Compound & Case & Method & Remark & Core-level Cu 2p3/2 binding energy (from the Fermi level, calibrated to one measured line) [eV] & Core-level Cu 2p3/2 binding-energy shift (relative to the substrate's own line) [eV] \\
\hline
bare Cu(111) & surface Cu atom (bonded to 9 Cu, and to Cl of the adsorbate; level with the adsorbate-free surface's top heavy atom; one of 4 alike) beside reacted SiMeCl3 (split into CH3Cl2Si (on Cu) and Cl (on Cu)), coverage 1.14 per nm² & PBEsol ΔSCF on r²SCAN+rVV10 geometries & its lab check passed, but had no case like this; other products may be lower & 932.60 & -0.21 \\